Q: What does HISS give for rhombohedral Be3Hg2SSe4 (R3m)?
A: The theoretical band gap is 1.15 eV.